cuprite (cuprous oxide), substitutional F impurity at the O site, 1 out of 8 by revPBE (remark: doubtful: it includes the strain energy of another functional's geometry) → substitution energy 0.9 eV
WMo3N4 [P-3m1], Bi substituting for W, 1 in 4 by DFT (PBE) (remark: doubtful) → substitution energy 5.1 eV
alpha-quartz germanium dioxide [#152], substitutional B impurity at the Ge site, 1 out of 9 by DFT (PBEsol) → substitution energy 0.7 eV
KAu4Sn2 [I4/mcm], La substituting for K, 1 in 4 by r2SCAN+rVV10 (remark: doubtful: it includes the strain energy of another functional's geometry) → substitution energy -1.0 eV
GaAlAsSb [R3m], Si substituting for As, 1 in 7 by DFT (PBE) (remark: doubtful: it includes the strain energy of another functional's geometry) → substitution energy 1.3 eV
Ge5 Si1 [#119], substitutional As impurity at the Si site, 1 out of 5 by r2SCAN+rVV10 (remark: doubtful: it includes the strain energy of another functional's geometry) → substitution energy 0.7 eV
Co2PtPdSi2 [P-4m2], Zn substituting for Pd, 1 in 4 by SCAN (remark: doubtful: it includes the strain energy of another functional's geometry) → substitution energy 0.7 eV
zinc aluminate spinel, substitutional Li impurity at the Zn site, 1 out of 4 by DFT (LDA) → substitution energy 1.2 eV
aluminum niobate [#60], substitutional Cl impurity at the O site (next to 1 Al and 2 Nb), 1 out of 32 by LAK (remark: doubtful: it includes the strain energy of another functional's geometry) → substitution energy 4.5 eV
Cd1 Se1 Te1 Zn1 [#160], substitutional Cl impurity at the Se site, 1 out of 7 by MACE-MPA-0 (machine-learned potential) → substitution energy -0.1 eV
silicon-XII, substitutional Ge atom (site 2 of 2), 1 out of 32 by DFT (PBE) (remark: doubtful) → substitution energy 0.2 eV
S3 Se1 Sn1 Ta1 [#6], substitutional Ga impurity at the Sn site, 1 out of 4 by PET-OMAD-S (machine-learned potential) (remark: doubtful: it includes the strain energy of another functional's geometry) → substitution energy -0.1 eV
Al3 Ga2 In1 N6 [#156], substitutional Ge impurity at the Ga site (site 1 of 2), 1 out of 6 by MACE-MPA-0 (machine-learned potential) → substitution energy 1.2 eV
ordered ZnSe0.5Te0.5 [#156], substitutional Cd impurity at the Zn site (next to 3 Se and 1 Te), 1 out of 18 by PET-OMAD-S (machine-learned potential) → substitution energy 0.0 eV
ordered In0.5Ga0.5N [#160], substitutional Sn impurity at the Ga site, 1 out of 7 by DFT (PBE) → substitution energy 1.3 eV
Ti4CN3 [R-3m], O substituting for C, 1 in 4 by DFT (r2SCAN) → substitution energy -3.5 eV
6R-calcium disilicide, substitutional As impurity at the Si site (site 1 of 2), 1 out of 16 by PET-OMAD-S (machine-learned potential) → substitution energy 0.3 eV
calcite-type GaBO3 [R-3c], Zn substituting for B, 1 in 8 by SevenNet-l3i5 (machine-learned potential) → substitution energy 5.6 eV
SiGe [Pm], Al substituting for Si (next to 4 Ge), 1 in 16 by DFT (PBE) → substitution energy 0.3 eV
ordered Ge0.0625Si0.9375 [#38], substitutional P impurity at the Si site (site 4 of 8), 1 out of 30 by WC (remark: doubtful: it includes the strain energy of another functional's geometry) → substitution energy 0.1 eV
Ge3 Si2 Sn1 [#3], substitutional B impurity at the Si site (site 1 of 3), 1 out of 8 by PW91 (remark: doubtful: it includes the strain energy of another functional's geometry) → substitution energy 1.0 eV
Cu1 O2 Sn1 [#99], substitutional Au impurity at the Cu site, 1 out of 8 by DFT (LDA) (remark: doubtful: it includes the strain energy of another functional's geometry) → substitution energy 1.6 eV
ordered Ga0.4In0.6As [#8], substitutional Ge impurity at the In site (site 3 of 3), 1 out of 9 by DFT (PBEsol) (remark: doubtful) → substitution energy 0.6 eV
Al1 Ga1 In2 O6 [#146], substitutional Cd impurity at the Ga site, 1 out of 4 by PET-OMat-S (machine-learned potential) → substitution energy 3.2 eV
Pt3SSe5 [P3m1], P substituting for S, 1 in 4 by PET-OMat-S (machine-learned potential) (remark: doubtful: it includes the strain energy of another functional's geometry) → substitution energy 0.2 eV
C14 HfAl2, substitutional Sc impurity at the Hf site, 1 out of 12 by SCAN (remark: doubtful: it includes the strain energy of another functional's geometry) → substitution energy 0.0 eV
TiAs [P63/mmc], Sn substituting for As (site 2 of 2), 1 in 16 by MACE-MPA-0 (machine-learned potential) → substitution energy 1.3 eV
Nb4CN2 [I-4m2], O substituting for N (site 2 of 2), 1 in 10 by DFT (PBEsol) → substitution energy -0.9 eV
Fe1 Ni2 [#139], substitutional Pt impurity at the Fe site, 1 out of 9 by DFT (PBE) → substitution energy -0.2 eV
SrPbTi2O6 [I4mm], Hf substituting for Ti, 1 in 6 by PET-MAD-S 1.6 (machine-learned potential) → substitution energy -0.8 eV
La1 Mg4 Si3 [#123], substitutional Ge impurity at the Si site (8-fold site), 1 out of 12 by DFT (PBEsol) → substitution energy -0.4 eV
KCu4As2 [R-3m], Si substituting for As, 1 in 8 by PET-OMAD-S (machine-learned potential) → substitution energy 0.5 eV